Calculated properties

r²SCAN run on Cu6ZnAl3 (space group P3m1) finished: incompressibility = 112 GPa